First-principles data

We ran r2SCAN on a neutral Ti-on-Mo antisite defect in TiMoN (P3m1) (calculated in a cell of 27 atoms) and found that its density of states within about 0.4 eV of the Fermi energy is 0.450 states/eV per atom.
When ordered BeSe0.25S0.75 (P-43m) is calculated with PBE, the low-frequency dielectric constant is 7.5.
We ran LDA on L10 titanium aluminide(110) (10.0 Å thick film) (remark: doubtful: it includes the strain energy of another functional's geometry) and found that its surface energy per unit area is 1.92 J m-2.
When tetragonal barium tetrafluorostannate is calculated with PBE+D3(BJ), the a-axis lattice constant is 4.404 Å, the cell length c is 10.88 Å, the ρ_calc is 5.223 g cm⁻³, the ⟨dNN⟩ is 2.347 Å and the average spacing between neighboring layers is 10.88 Å. Experiment gives BaSnF4 (P4/nmm) a = 4.356, c = 11.289 Å (tetragonal) and a density of 5.15 g/cm³ (tetragonal, X-ray density).
When a two-dimensional crystal of MoReS4 (Pmmn) (2 monolayers) is calculated with PBE, the electron work function is 4.25 eV.
We ran r2SCAN0 on Ba2SrTi3O9 (P4mm) and found that its computed widest gap in the density of states around EF is 4.426 eV and its computed HOMO-LUMO gap is 4.426 eV.
When PbF2 (lead fluoride) (P41212) is calculated with HSE06@PBE, the computed band gap is 5.45 eV. As measured, PbF2 (cubic, Fm-3m) has a band gap of 5.0 eV.
When a neutral Ti vacancy in TiZrN2 (P4/mmm) (32-atom cell, from the pure elements) is calculated with PBE, the formation enthalpy is 2.55 eV.